Calculated properties

bixbyite In2O3 (space group Ia-3, #206), gallium–molybdenum defect pair (Ga_In–Mo_In), charge +2, spin 1/2, on the In site with 6 O at a mean 2.19 Å and the In site with 6 O at a mean 2.19 Å, about C1 symmetry, nucleus: In with 6 O at 2.15 to 2.35 Å, 3.36 Å from the atom with the most spin by r2SCAN on HSE06 geometries (remark: the isotropic part lacks core polarization) → isotropic ¹¹⁵In hyperfine coupling a 87.4 MHz, axial ¹¹⁵In hyperfine coupling b (A∥ = a + 2b) 0.81 MHz